{"formula": "rhombohedral FePtNi₂", "sg": "R3̄m", "xc": "PBE", "formation enthalpy [eV/atom]": 0.0}
{"formula": "rhombohedral CuTiO₂", "sg": "R3̄m", "xc": "PBEsol", "formation enthalpy [eV/atom]": -2.0}
{"formula": "rhombohedral HfNbSi₂", "sg": "R3̄m", "xc": "PBE", "remark": "doubtful: it includes the strain energy of another functional's geometry", "formation enthalpy [eV/atom]": -0.4}
{"formula": "tetragonal Sr₃HfSn₂O₉", "sg": "P4/mmm", "xc": "PBEsol", "formation enthalpy [eV/atom]": -2.7}